Simulation summary

## a-ZrO2 between platinum (111) contacts, Zr atom (bonded to 6 O at 2.00 to 2.27 Å; 3.9 Å into the amorphous ZrO2 from the electrode's outer plane) in a stack
PBEsol ΔSCF on r2SCAN geometries results
remark: atoms' shifts narrowly missed their lab check; one small model of the interface; the oxide's binding energies are probably too high
shift in Zr 3d core-electron binding energy (CEBE) on going from ZrF4 gas (vacuum-level zero) to the solid (Fermi-level zero): -9.61 eV

## monoclinic ZrO2(010) slab contacted on both sides by TiN(001), Zr atom (bonded to 6 O at 2.05 to 2.21 Å; 3.5 Å into the monoclinic ZrO2(010) from the electrode's outer plane) in a stack
PBEsol ΔSCF on r2SCAN geometries results
remark: atoms' shifts narrowly missed their lab check; one small model of the interface; the stack has a lower, rebuilt form; the stack's own moments are left out; a final state screened by an electron from the metal, up to 1 eV under the poorly screened one; the oxide's binding energies are probably too high
shift in Zr 3d core-electron binding energy (CEBE) on going from ZrF4 gas (vacuum-level zero) to the solid (Fermi-level zero): -9.02 eV

## orthorhombic Hf0.5Zr0.5O2 film between (001)-oriented tungsten electrodes, Zr atom (bonded to 5 O at 1.90 to 2.10 Å; 3.5 Å into the orthorhombic Hf0.5Zr0.5O2 from the electrode's outer plane that the polarization points away from) in a stack
r2SCAN ΔSCF results
remark: atoms' shifts narrowly missed their lab check; one small model of the interface; a final state screened by an electron from the metal, up to 1 eV under the poorly screened one; the oxide's binding energies are probably too high
shift in Zr 3d core-electron binding energy (CEBE) on going from ZrF4 gas (vacuum-level zero) to the solid (Fermi-level zero): -9.37 eV

## orthorhombic Hf0.5Zr0.5O2 sandwiched between two TiN(111) electrodes with 5.6 extra O/nm², Zr atom (bonded to 6 O at 2.06 to 2.38 Å; 2.1 Å from the defect's centre; 2.8 Å into the orthorhombic Hf0.5Zr0.5O2 from the electrode's outer plane that the polarization points away from) at an O vacancy (3.8 Å into the orthorhombic Hf0.5Zr0.5O2 from the electrode's outer plane that the polarization points away from) in a stack
r2SCAN ΔSCF results
remark: atoms' shifts narrowly missed their lab check; one small model of the interface; the oxide has a head-to-head domain wall; a final state screened by an electron from the metal, up to 1 eV under the poorly screened one; the oxide's binding energies are probably too high
shift in Zr 3d core-electron binding energy (CEBE) on going from ZrF4 gas (vacuum-level zero) to the solid (Fermi-level zero): -9.38 eV

## a-ZrO2/a-SiO2 stack, mean line of the regular Zr atoms inside the amorphous ZrO2 in a stack
r2SCAN ΔSCF on HSE06 geometries results
remark: one small model of the interface
Zr 3d core-electron binding energy shift (ΔCEBE) from gas-phase ZrF4 (vacuum-level reference) to the solid (amorphous ZrO2 VBM reference): -11.14 eV